With hybrid DFT (HSE06), we obtain for the (Ge_Si + K_i) complex in α-quartz silica (charge 0, spin 1/2, about C1 symmetry, nucleus: Ge with 4 O at 1.83 to 1.90 Å, part of the defect and with the most spin) (remark: this charge is never the stable one) a quadrupole coupling eQVzz/h of ⁷³Ge of -41.2 MHz, a field-gradient asymmetry η of 0.21, a net spin on the atom (in its Voronoi cell) of 0.503 electrons, a net s spin on the atom (in its PAW sphere) of 0.223 electrons, a net p spin on the atom (in its PAW sphere) of 0.106 electrons and a net d spin on the atom (in its PAW sphere) of 0.016 electrons. With PBEsol on HSE06 geometries, we obtain for the (Ga_Ge + V_O) complex in rutile germanium dioxide (P42/mnm, No. 136) (charge 0, spin 1/2, about Cs symmetry, nucleus: Ge with 5 O at 1.79 to 1.85 Å, 3.63 Å from the atom with the most spin) (remark: this charge is never the stable one) a quadrupole coupling eQVzz/h of ⁷³Ge of -21.0 MHz and a net spin on the atom (in its Voronoi cell) of 0.062 electrons.